Calculated properties

Formula	Symmetry	System	Method	Remark	Result
Hf1 S3 Se1 Zr1	Cm	freestanding sheet, 2 monolayers	LAK	-	CBM depth below vacuum 5.17 eV
C4 Ge1 Si3	P3m1	B_C (site 4 of 4), 1/16 substitution	PET-OMAD-S (machine-learned potential)	-	substitutional energy 1.83 eV
Ge2 Nb1 Si6 Ta1 W6	Fmm2	-	rSCAN	-	DOS within ~0.4 eV of EF 0.554 states/eV per atom
In4Se3S	Cm	sheet, 2 layers	HSE06@PBE	doubtful	CBM depth below vacuum 4.23 eV
C5 Hf3 W3	Cm	-	LDA	-	DOS within ~0.4 eV of EF 0.352 states/eV per atom
Co5 Gd1	P6/mmm	-	r²SCAN	-	DOS within ~0.4 eV of EF 1.087 states/eV per atom; electron spin polarization in an energy window around EF -73.33 %; maximum site-projected spin moment 6.599 μB
SnSi4C5	I-4	neutral Sn-on-Si antisite, 30-atom cell	HSE06	-	calculated largest Eg near the Fermi energy 2.417 eV; calculated ε(lowest unoccupied) − ε(highest occupied) 2.417 eV
B1 N1	-	(10-10) thin film, about 9 Å thick, with indium in place of the outermost boron	SCAN	-	ionization potential (IP) 4.54 eV
Cd3 Ge1 S4	R3m	Ga_Ge, 1/4 substitution	PBEsol	-	substitutional energy -0.26 eV
Mg2 Te5 Zn3	R3m	-	PBE+D3	-	V/N 31.3 Å³/atom
Ge1 O8 Zr3	I-42m	-	r²SCAN	-	calculated Eg 4.60 eV
Cs2ReCl6	Fm-3m	Se substituting for Cl, 1 in 24	PBEsol	-	cell length a 10.21 Å; average distance from the dopant site to its nearest neighbor 2.304 Å; ΔV_atom/V_atom -0.091 %
Co2 Mo1 Si2 V1	P-4m2	-	MACE-MPA-0 (machine-learned potential)	-	V/N 14.0 Å³/atom
face-centered cubic Pt	-	(001) slab, 15.9-Å-thick slab	PBE	-	DOS within ~0.2 eV of EF 1.984 states/eV per atom
N2 O1 Si2	Cmc21	(010) slab, 8.3-Å-thick slab	HSE06@PBE	-	calculated Eg (direct) 4.494 eV
Ag1 Bi1 S2	R-3m	(11-20) slab, 6.0-Å-thick slab	PET-OMat-S (machine-learned potential)	-	E_surf 0.56 J m-2